Q: What does r2SCAN with HSE06 band edges give for interstitial Mg in MgGe2O5 (P-1) (in the growth that favours it most) (remark: further charges may be stable)?
A: The defect formation energy with E_F halfway between the VBM and CBM is 1.60 eV.

Task: estimate the DFT-r2SCAN result for the tetragonal Cu2AlBS4(110) surface (I-4) (terminated by CuBS2 over S, from the bulk band edges).
Answer: ionization energy 5.59 eV

Q: What does r2SCAN+rVV10 with HSE06 band edges give for the point defect F_Te in orthorhombic Cs2Te3 (Cmc21) (site 8b at 0.25 0.33 0.85)?
A: The number of unpaired electrons in the +1 charge state is 0.00, the number of unpaired electrons in the 0 charge state is 1 and the number of unpaired electrons in the -1 charge state is 0.00.

Q: What does DFT-HSE06 give for the point defect v_Zr in monoclinic ordered Hf0.5Zr0.5O2 (P21)?
A: The (+/0) defect level above the top of the valence band is 1.07 eV, the (+/0) defect level below the bottom of the conduction band is 4.67 eV, the (0/-) defect level above the top of the valence band is 1.53 eV, the (0/-) defect level below the bottom of the conduction band is 4.21 eV, the (-/2-) defect level above the top of the valence band is 1.77 eV and the (-/2-) defect level below the bottom of the conduction band is 3.96 eV.

Q: What does DFT-r2SCAN give for the Heusler Ni2TiIn(111) surface (terminated by half a layer of Ni over Ti)?
A: The work function is 4.08 eV.

Q: What does r2SCAN with HSE06 band edges give for the point defect v_Na in hexagonal NaBaPdH3 (P63/mmc) (in equilibrium with the phases into which the crystal would decompose)?
A: The formation energy (charge +3, Fermi level at VBM) is 1.22 eV, the formation energy (charge +2, Fermi level at VBM) is 0.99 eV, the formation energy (charge +1, Fermi level at VBM) is 0.73 eV, the formation energy (charge 0, Fermi level at VBM) is 1.34 eV and the formation energy (charge -1, Fermi level at VBM) is 2.02 eV.

Task: estimate the DFT-r2SCAN result for the triclinic ordered Ge0.1875Si0.8125(-211) surface (P1) (terminated by Ge2Si6 over GeSi7, from the bulk band edges).
Answer: ionization energy 5.03 eV

Task: estimate the DFT-r2SCAN result for the (111) surface of Pd2ZrGa (Fm-3m) (ending in Ga over Pd).
Answer: work function 4.51 eV

Task: estimate the r2SCAN+rVV10 with HSE06 band edges result for the point defect Ge_Si in monoclinic GeSiS3 (P21/c).
Answer: (0/2-) defect level above the top of the valence band 1.99 eV and (0/2-) defect level below the bottom of the conduction band 0.90 eV

Task: estimate the DD-RSH-CAM result for the point defect S_O in orthorhombic BeSeO3·H2O (P212121) (site 4a at 0.21 0.83 0.88).
Answer: (2+/+) defect level above the top of the valence band 2.08 eV, (2+/+) defect level below the bottom of the conduction band 6.82 eV, (+/0) defect level above the top of the valence band 2.31 eV, (+/0) defect level below the bottom of the conduction band 6.59 eV, (0/-) defect level above the top of the valence band 7.02 eV and (0/-) defect level below the bottom of the conduction band 1.87 eV

Q: What does DFT-HSE06 give for Zn on Cu's site in Cu2MgSnSe4 (I-4) (site 2a at 0 0 0)?
A: The (+/0) defect level above the top of the valence band is 0.96 eV and the (+/0) defect level below the bottom of the conduction band is 0.01 eV.

Task: estimate the r2SCAN+U+rVV10 result for FeBr3 (R-3).
Answer: E_exf 13.4 meV Å⁻², layer exfoliation energy (ΔE_exf) 60 meV atom⁻¹, single-layer ionisation potential 7.21 eV and monolayer electron affinity 5.50 eV

Q: What does DFT-r2SCAN give for the orthorhombic LaSi2P6(130) surface (Cmc21) (terminated by P over P and 3 P)?
A: The work function is 4.71 eV.

Q: What does DFT-HSE06 give for F on O's site next to a vacancy of O in α-quartz SiO2 (P3221)?
A: The association energy for Fermi level in the middle of the gap (positive means attraction) is 0.23 eV and the association energy for Fermi level at the conduction band minimum (positive means attraction) is 0.17 eV.

Q: What does DFT-HSE06 give for the rhombohedral Mg3IrO6(11-20) surface (R-3) (terminated by O over 2 Mg, from the bulk band edges)?
A: The conduction band minimum below the vacuum level is 4.97 eV.

Q: What does DFT-r2SCAN give for the (001) surface of TiGeSi (Fdd2) (ending in half a plane of Si over Ge)?
A: The work function is 4.49 eV.

Task: estimate the DFT-r2SCAN result for the (100) surface of Hf5AlSn2 (I4/mcm) (ending in Hf over Sn).
Answer: surface energy γ 1.75 J/m²

Q: What does DFT-r2SCAN give for the hexagonal FeNb3S6(10-11) surface (P6322) (terminated by S over Nb, S, S, Nb, S and Fe and, on the other side, terminated by S over Nb, S, S, Nb, S, S, Nb, S and Fe)?
A: The mean surface excess energy per unit area is 1.36 J/m² and the azimuthally averaged mean surface stress (tensile > 0) is 0.3 N/m.

Q: What does DFT-HSE06 give for the point defect Ba_Zr in baddeleyite (zirconium(IV) oxide)?
A: The net spin moment at charge -2 is 0 μ_B.

Q: What does DFT-r2SCAN give for the tetragonal ZnAl2GeN4(101) surface (I-42m) (terminated by half a layer of Zn over N)?
A: The calculated band gap energy at the crystal face is 1.06 eV.

Q: What does DFT-r2SCAN give for the rhombohedral AISe(10-14) surface (R-3m) (terminated by AgInSe2 over AgInSe2)?
A: The outward shift δz of outer In atoms with respect to mid-slab is -0.16 Å and the outward shift δz of outer Ag atoms with respect to mid-slab is -0.06 Å.

Q: What does r2SCAN with HSE06 band edges give for the point defect H_i in monoclinic silver zinc phosphate (P21) (in equilibrium with the phases into which the crystal would decompose)?
A: The formation energy (charge +1, Fermi level at VBM) is -0.86 eV, the formation energy (charge 0, Fermi level at VBM) is 2.81 eV and the formation energy (charge -1, Fermi level at VBM) is 5.01 eV.

Task: estimate the DFT-r2SCAN result for the monoclinic Ni3Bi2S2(110) surface (C2/m) (terminated by S over 2 Ni).
Answer: work function 5.32 eV

Q: What does DFT-HSE06 give for the H_i-P_Si associate in sinoite (disilicon dinitride oxide) (remark: some electrons of P_Si–H_i(-4) may be the host's own; P_Si–H_i(-4) may not be converged; the host may rearrange around P_Si–H_i(-4); some electrons of P_Si(-3) may be the host's own)?
A: The association energy for Fermi level at the conduction band minimum (positive means attraction) is -0.18 eV.

Task: estimate the DFT-r2SCAN result for triclinic Sr4PtZr3O12 (P-1).
Answer: closest Pt–O contact distance 2.02 Å, closest Zr–O contact distance 2.06 Å and closest Sr–O contact distance 2.51 Å

Q: What does r2SCAN with HSE06 band edges give for F on O's site in La3BO3N2 (Pnma) (site 4c at 0.47 0.25 0.11)?
A: The (+/0) defect level above the top of the valence band is 2.13 eV and the (+/0) defect level below the bottom of the conduction band is 0.02 eV.

Task: estimate the DFT-r2SCAN result for a chemically disordered alloy of LuxSc1−xVO4 (x = 0.125) (I41/amd).
Answer: mean nearest-neighbor Lu–O bond distance 2.31 Å and mean nearest-neighbor Sc–O bond distance 2.25 Å

Task: estimate the DFT-r2SCAN result for hexagonal InZr3N2 (P63/mmc).
Answer: closest Zr–N contact distance 2.29 Å and closest In–Zr contact distance 3.12 Å

Task: estimate the r2SCAN+rVV10 result for monoclinic RhHfTe4 (P2/m).
Answer: closest Rh–Te contact distance 2.69 Å and closest Hf–Te contact distance 2.82 Å

Q: What does r2SCAN+U give for monoclinic InMoO4 (P21/c)?
A: The net magnetization is 0.17 μB per atom.

Task: estimate the DFT-r2SCAN result for the tetragonal Sr2Pt3AuSi4(101) surface (P-4m2) (terminated by AuSi over PtSi).
Answer: work function 4.94 eV

Q: What does DFT-HSE06 give for the F_i-F_i associate in 4H-carborundum (remark: the host may rearrange around F_i–F_i(+2))?
A: The association energy for F_i^• + F_i^• ⇌ (F_i-F_i)^•• (positive means attraction) is 1.38 eV.